Calculated properties

We ran HSE06 on Se vacancy in Cu2HfSe3 in C2/m (site 4i at 0.42 0 0.65) and found that its (2+/0) CTL above the VBM is 0.56 eV and its (2+/0) CTL below the CBM is 0.71 eV.
When a missing oxygen atom in lithium hafnate in C2/c (8f site at (0.23, 0.42, 0.51)) is calculated with HSE06 (remark: further charges may be stable), the (2+/+) CTL above the VBM is 3.78 eV, the (2+/+) CTL below the CBM is 2.24 eV, the (+/0) CTL above the VBM is 4.54 eV, the (+/0) CTL below the CBM is 1.48 eV, the (0/2−) CTL above the VBM is 5.96 eV and the (0/2−) CTL below the CBM is 0.05 eV.